{"compound": "K2UF6", "space_group": "P-62m", "method": "PBEsol", "density [g/cm³]": 5.229, "mean distance to the nearest neighbour [Å]": 2.367, "lattice constant a [Å]": 6.545, "lattice constant c [Å]": 3.683, "mean distance from the K site to its 6 nearest neighbours [Å]": 2.714, "experimental value": "density = 5.1 g/cm³ (β1, hexagonal, X-ray diffraction), a = 6.553, c = 3.749 Å (β1, single crystal, X-ray diffraction)"}
{"compound": "NiAgCu2", "space_group": "P2/m", "method": "EAM (force field)", "bulk modulus [GPa]": 114}
{"compound": "In4NPBi2", "space_group": "P3m1", "method": "AM05", "remark": "doubtful: it includes the strain energy of another functional's geometry", "formation energy [eV/atom]": 0.18}
{"compound": "RbScTe2", "space_group": "P63/mmc", "method": "r2SCAN", "formation energy [eV/atom]": -1.48}